{"compound": "Ti₃WSb₂O₁₂", "space_group": "R3̄c", "method": "HSE06", "calculated VBM–CBM gap [eV]": 4.00}
{"compound": "InTaO₃", "space_group": "Pm3̄m", "method": "r2SCAN", "atomic volume [Å³/atom]": 13.2}
{"compound": "Pd₂HfGa", "space_group": "P6₃/mmc", "system": "(101̄0) surface", "method": "PBEsol", "WF [eV]": 4.08}
{"compound": "Zr₆Sn₂C", "space_group": "P2₁/c", "system": "(100) surface", "method": "r2SCAN", "surface energy σ [J/m2]": 1.43}
{"compound": "Ti₄SnO₁₀", "space_group": "P1̄", "method": "r2SCANh", "calculated minimum direct energy gap [eV]": 3.20, "calculated E_g (with SOC) [eV]": 3.20, "density ρ [g/cc]": 4.88, "energy above the lowest-energy combination of other phases [meV per atom]": 31}
{"compound": "CuTaO₃", "space_group": "Pnma", "method": "r2SCAN", "atomic volume [Å³/atom]": 11.2}
{"compound": "Ti₃CN", "space_group": "P3₁12", "method": "r2SCAN", "compression modulus [GPa]": 196}
{"compound": "Ru₂Ir₂Si₃As", "space_group": "P2₁/c", "system": "(100) surface", "method": "r2SCAN", "remark": "on (100), O next to Ru, H to As", "dissociative adsorption barrier of gas-phase H₂O (r2SCAN) [eV]": 0.64, "dissociation barrier of adsorbed H₂O (r2SCAN) [eV]": 1.16, "transition-state (TS) energy for H₂O splitting at the r2SCAN level [eV]": 0.64, "DFT-r2SCAN energy of side-by-side H₂O dissociation products [eV]": 0.47}
{"compound": "SrRuSn4", "space_group": "I4/mcm", "method": "r2SCAN", "atomic volume [Å³/atom]": 26.8}
{"compound": "LiYMo₆Se₈", "space_group": "P1", "method": "r2SCAN", "density ρ [g/cc]": 6.49, "energy above the lowest-energy combination of other phases [meV per atom]": 15, "cohesive energy of the solid [eV per atom]": 4.63}
{"compound": "Pd₂GeSi", "space_group": "Pmc2₁", "method": "r2SCAN", "formation enthalpy [eV per atom]": -0.45}
{"compound": "CsKIn₂F₆", "space_group": "Pc", "method": "r2SCAN", "formation enthalpy [eV per atom]": -2.74}
{"compound": "TaNi₂Be", "space_group": "P6₃/mmc", "system": "(101̄3) surface, no spin", "method": "PBEsol", "WF [eV]": 4.54}
{"compound": "NdMgAl44Si14", "space_group": "P4/m", "method": "r2SCAN", "formation enthalpy [eV per atom]": 0.14}
{"compound": "Mg₈TcCd₈Sn₁₅As₃₂", "space_group": "P4̄", "system": "(100) surface", "method": "r2SCAN+rVV10", "surface energy σ [J/m2]": 0.82}
{"compound": "rhombohedral KNbO₃", "method": "r2SCAN", "calculated VBM–CBM gap [eV]": 2.74}
{"compound": "Al₃SbI₆", "space_group": "P2₁", "method": "r2SCAN+rVV10", "compression modulus [GPa]": 12}
{"compound": "ScAlTe", "space_group": "P4/nmm", "method": "r2SCAN", "formation enthalpy [eV per atom]": -0.71}
{"compound": "HfW7N12", "space_group": "P-31m", "system": "(0001) surface", "method": "r2SCAN", "surface energy σ [J/m2]": 2.13}
{"compound": "Cs4PtSn9", "space_group": "P4/nmm", "method": "r2SCAN+rVV10", "average surface energy γ_avg of the Wulff particle [J/m2]": 0.17, "equilibrium morphology flatness": 1, "elongation of the Wulff shape": 1.4}
{"compound": "Mn₂Co₃Sb₄", "space_group": "P4₂/m", "method": "r2SCAN", "density ρ [g/cc]": 7.41, "energy above the lowest-energy combination of other phases [meV per atom]": 88, "cohesive energy of the solid [eV per atom]": 3.51, "density of states at the Fermi level [per eV per atom]": 0.31}
{"compound": "KMg₅InO₇", "space_group": "P2/m", "method": "r2SCAN+rVV10", "formation enthalpy [eV per atom]": -2.65}
{"compound": "K₄CaI₆", "space_group": "R3̄c", "method": "r2SCAN+rVV10", "compression modulus [GPa]": 14}
{"compound": "Nb₃Ru", "space_group": "Fm3̄m", "system": "(110) surface", "method": "r2SCAN", "WF [eV]": 4.39}
{"compound": "PbLa₆O₄(PO₄)₄", "space_group": "P1̄", "method": "r2SCAN", "electronic part of the relative permittivity (ε_el)": 3.63, "frequency of the lowest-lying optic mode at the zone centre [1/cm]": 21, "maximum zone-center phonon frequency with LO-TO splitting [1/cm]": 1143}
{"compound": "Sr₂GaAl", "space_group": "Amm2", "method": "r2SCAN+rVV10", "magnetic moment per atom [Bohr magnetons per atom]": 0.00}
{"compound": "Ta6NiRh", "space_group": "Pm-3", "method": "r2SCAN", "formation enthalpy [eV per atom]": -0.22}
{"compound": "Sc₁₀RuRhPd₆CuHg", "space_group": "P4mm", "method": "r2SCAN", "formation enthalpy [eV per atom]": -0.80}
{"compound": "LiNbO3-type ZnSnO3", "space_group": "R3c", "method": "an optimally tuned hybrid (PBE-based)", "tuned short-range Hartree–Fock exchange fraction [%]": 24.4, "second central moment of the Wannier function used in the tuning procedure [Å²]": 0.97}
{"compound": "CaAl₂SiN₄", "space_group": "P2₁", "method": "HSE06", "calculated VBM–CBM gap [eV]": 3.68}
{"compound": "Sc₅SiS₄", "space_group": "I4/m", "method": "r2SCAN", "atomic volume [Å³/atom]": 18.3}
{"compound": "LiAlC", "space_group": "R-3m", "method": "r2SCAN", "calculated VBM–CBM gap [eV]": 1.30}